Calculated properties

wurtzite aluminum nitride, substitutional beryllium on the aluminum site paired with substitutional scandium on the aluminum site, charge 0, spin 1/2, about C1 symmetry, nucleus: Al with 4 N at 1.86 to 1.89 Å, 1.89 Å from the atom with the most spin
functional: DD-PBE0 on HSE06 geometries
remark: the isotropic part lacks core polarization
isotropic ²⁷Al HFCC: -26.6 MHz
²⁷Al anisotropic hyperfine constant b (A∥ = a + 2b): 1.03 MHz

sapphire (aluminum oxide), substitutional carbon on the oxygen site paired with substitutional gallium on the aluminum site, charge +1, spin 1/2, about C1 symmetry, nucleus: Al with 6 O at 1.81 to 2.00 Å, 2.93 Å from the atom with the most spin
functional: r2SCAN on HSE06 geometries
remark: this charge is never the stable one; the isotropic part lacks core polarization
isotropic ²⁷Al HFCC: 14.5 MHz
²⁷Al anisotropic hyperfine constant b (A∥ = a + 2b): 1.68 MHz